{"compound": "In4Ca3Ge2", "space_group": "P31m, no. 157", "system": "Pb_In center (12-fold site), 1 in 12", "method": "rev-vdW-DF2", "remark": "doubtful: it includes the strain energy of another functional's geometry", "energy of substitution [eV]": 0.4}